When an O atom (bonded to 2 Ga and 1 Zn; to 3 Ga and 1 Zn without the defect; 3.03 Å from the defect) at an O vacancy holding one H (charge +1; as H on metal; the missing O was bonded to 2 In and 1 Ga; nearest metals Ga at 1.9 Å, In at 2.0 Å, In at 2.4 Å, Ga at 3.3 Å and Zn at 3.4 Å) in a-InGaZnO4 model prepared by cooling at 3 K/ps is calculated with HSE06 on r2SCAN geometries (remark: such values missed their lab check; a learned potential made the glass), the ¹⁷O NMR quadrupolar coupling parameter C_Q is 3.35 MHz. When an O atom (bonded to 2 In and 1 Ga; 2.89 Å from the defect) at an O vacancy (charge +2; the missing O was bonded to 3 In; nearest metals In at 2.3 Å, In at 2.4 Å, In at 2.7 Å, Ga at 3.0 Å and Zn at 3.1 Å) in amorphous indium gallium zinc oxide with an atomic ratio of In:Ga:Zn = 4:2:3 is calculated with r2SCAN (remark: such values missed their lab check; a learned potential made the glass; includes a lasting rearrangement of the glass), the ¹⁷O NMR quadrupolar coupling parameter C_Q is 6.35 MHz and the asymmetry parameter η of the electric field gradient tensor is 0.46. We ran HSE06 on r2SCAN geometries on an O atom (bonded to 2 In and 2 Zn; 2.40 Å from the defect) at an O vacancy holding two H (charge 0; as two H on metals; the missing O was bonded to 1 In, 1 Ga and 1 Zn; nearest metals Zn at 1.9 Å, Ga at 1.9 Å, In at 2.3 Å, Zn at 3.4 Å and Zn at 3.5 Å) in amorphous indium gallium zinc oxide with an atomic ratio of In:Ga:Zn = 5:1:6 (remark: such values missed their lab check; a learned potential made the glass) and found that its ¹⁷O NMR quadrupolar coupling parameter C_Q is 4.13 MHz. When an O atom (bonded to 1 In and 3 Ga; 3.06 Å from the defect) at an O vacancy (charge 0; the missing O was bonded to 2 Ga and 1 Zn; nearest metals Zn at 1.5 Å, Ga at 1.6 Å, Ga at 2.3 Å, Ga at 2.5 Å and Ga at 3.4 Å) in amorphous indium gallium zinc oxide with an atomic ratio of In:Ga:Zn = 2:1:1 is calculated with r2SCAN (remark: such values missed their lab check; a learned potential made the glass), the ¹⁷O NMR quadrupolar coupling parameter C_Q is -1.70 MHz and the asymmetry parameter η of the electric field gradient tensor is 0.81. When an O atom (bonded to 1 In and 3 Zn at 1.96 to 2.13 Å) in amorphous In-Zn mixed oxide with a molar In-to-Zn ratio of 1:3 (quenched structure 1, no defects) is calculated with r2SCAN with semicore states (remark: such values missed their lab check; a learned potential made the glass), the ¹⁷O NMR quadrupolar coupling parameter C_Q is -3.49 MHz. We ran r2SCAN on an O atom (bonded to 2 In, 1 Ga and 1 Zn; 3.68 Å from the defect) at interstitial H (charge +1; as a hydroxyl; nearest metals Ga at 2.3 Å, Ga at 2.5 Å, Zn at 2.7 Å, Ga at 3.3 Å and In at 3.3 Å) in amorphous indium gallium zinc oxide with an atomic ratio of In:Ga:Zn = 2:1:2 (remark: such values missed their lab check; a learned potential made the glass; includes a lasting rearrangement of the glass) and found that its ¹⁷O NMR quadrupolar coupling parameter C_Q is 2.31 MHz and its asymmetry parameter η of the electric field gradient tensor is 0.47. We ran HSE06 on r2SCAN geometries on an O atom (bonded to 3 In and 1 Ga at 1.93 to 2.39 Å) in amorphous In-Ga mixed oxide with a molar In-to-Ga ratio of 1:1 (quenched structure 2, no defects) (remark: such values missed their lab check; a learned potential made the glass) and found that its ¹⁷O NMR quadrupolar coupling parameter C_Q is -1.41 MHz. We ran HSE06 on r2SCAN geometries on an O atom (bonded to 2 In and 1 Ga; 2.69 Å from the defect) at an O vacancy holding two H (charge 0; as two H on metals; the missing O was bonded to 2 In and 2 Ga; nearest metals Ga at 2.1 Å, In at 2.1 Å, Ga at 2.2 Å, In at 2.5 Å and Ga at 3.3 Å) in amorphous In-Ga mixed oxide with a molar In-to-Ga ratio of 3:1 (remark: such values missed their lab check; a learned potential made the glass) and found that its ¹⁷O NMR quadrupolar coupling parameter C_Q is 4.38 MHz. When an O atom (bonded to 2 In and 1 Zn; to 3 In and 1 Zn without the defect; 3.06 Å from the defect) at interstitial H (charge -1; as a hydroxyl; nearest metals Zn at 2.5 Å, Zn at 2.6 Å, In at 2.6 Å, In at 2.6 Å and In at 2.8 Å) in amorphous In-Zn oxide (In:Zn = 2:1) is calculated with r2SCAN (remark: such values missed their lab check; a learned potential made the glass; it may ionize in a larger cell; metals trap two of the electrons, and in HSE06 such forms are almost never as stable as charge +1; includes a lasting rearrangement of the glass), the ¹⁷O NMR quadrupolar coupling parameter C_Q is 2.61 MHz and the asymmetry parameter η of the electric field gradient tensor is 0.27. When an O atom (bonded to 1 Ga and 3 Zn; 3.30 Å from the defect) at an O vacancy holding two H (charge 0; as two H on metals; the missing O was bonded to 1 Ga and 3 Zn; nearest metals Ga at 1.9 Å, Zn at 2.0 Å, Zn at 2.0 Å, Zn at 2.3 Å and Ga at 3.4 Å) in amorphous indium gallium zinc oxide with an atomic ratio of In:Ga:Zn = 1:3:6 is calculated with LAK on r2SCAN geometries (remark: such values missed their lab check; a learned potential made the glass), the ¹⁷O NMR quadrupolar coupling parameter C_Q is -3.31 MHz. When an O atom (bonded to 4 Zn; 2.98 Å from the defect) at an O vacancy (charge +2; the missing O was bonded to 2 In and 2 Zn; nearest metals Zn at 2.3 Å, In at 2.5 Å, In at 2.7 Å, Zn at 3.1 Å and Zn at 3.2 Å) in amorphous In-Zn oxide (In:Zn = 1:1) is calculated with r2SCAN (remark: such values missed their lab check; a learned potential made the glass), the ¹⁷O NMR quadrupolar coupling parameter C_Q is -1.92 MHz and the asymmetry parameter η of the electric field gradient tensor is 0.74. When an O atom (bonded to 2 Ga and 1 Zn; 3.21 Å from the defect) at interstitial H (charge -1; as a hydroxyl; nearest metals Ga at 2.5 Å, Ga at 2.5 Å, Zn at 2.5 Å, Zn at 2.6 Å and Zn at 2.8 Å) in amorphous Ga-Zn oxide (Ga:Zn = 1:1) is calculated with r2SCAN (remark: such values missed their lab check; a learned potential made the glass; metals trap two of the electrons, and in HSE06 such forms are almost never as stable as charge +1), the ¹⁷O NMR quadrupolar coupling parameter C_Q is 5.67 MHz and the asymmetry parameter η of the electric field gradient tensor is 0.55.